First-principles data

We ran r2SCAN on Ga2SbAs in Cm and found that its formation enthalpy is -0.22 eV per atom.
We ran optB88-vdW on TiPd6In in P4/mmm, #123 (remark: doubtful: it includes the strain energy of another functional's geometry) and found that its formation enthalpy is -0.56 eV per atom.